## monoclinic HfO<sub>2</sub> (P21/c) alloyed with Al and W at 6.25% and 3.12% of the metal sites, respectively, stress-free, one quasi-random Hf29Al2WO64 cell
r²SCAN+rVV10 results
effective coordination number of O: 3.3
mean bond length of O: 2.102 Å

## antipolar orthorhombic (Pbca) ZrO2 with Al on 12.5% of the cation sites and W on 6.25% of the cation sites, stress-free, one quasi-random Zr26Al4W2O64 cell
r²SCAN+rVV10 results
effective coordination number of O: 3.2
mean bond length of O: 2.098 Å

## rock salt AlN with C on 2.08% of the anion sites and O on 2.08% of the anion sites, stress-free, Al48CN46O cell
r²SCAN+rVV10 results
effective coordination number of O: 5.9
mean bond length of O: 2.078 Å

## Y,W-codoped polar orthorhombic HfO<sub>2</sub> (Pca2₁) with 6.25% Y and 3.12% W on the cation sites, stress-free, one quasi-random Hf29Y2WO64 cell
r²SCAN+rVV10 results
effective coordination number of O: 3.3
mean bond length of O: 2.126 Å

## monoclinic HfO<sub>2</sub> (P21/c) alloyed with Y and V at 9.38% and 9.38% of the metal sites, respectively, stress-free, one quasi-random Hf26Y3V3O64 cell
r²SCAN+rVV10 results
effective coordination number of O: 3.1
mean bond length of O: 2.079 Å

## rock salt Zn0.67Mg0.33O with In on 8.33% of the cation sites and compensating vacancies on 4.17% of the cation sites, stress-free, one quasi-random Zn26Mg16In4O48 cell
r²SCAN+rVV10 results
effective coordination number of O: 5.7
mean bond length of O: 2.123 Å

## Ag-doped, O-deficient tetragonal Hf<sub>0.5</sub>Zr<sub>0.5</sub>O<sub>2</sub> (P42/nmc) with Ag on 6.25% of cation sites and compensating vacancies on 4.69% of O sites, stress-free, one quasi-random Hf15Zr15Ag2O61 cell
r²SCAN+rVV10 results
remark: the tetragonal cell is distorted, and is tetragonal only on average
effective coordination number of O: 3.4
mean bond length of O: 2.143 Å